We ran r2SCAN with HSE06 band edges on N on O's site in SrTe3O8 (P42/m) (site 4j at 0.32 0.95 0, in the growth that favours it most) (remark: further charges may be stable) and found that its formation energy with the Fermi level at midgap is 3.71 eV.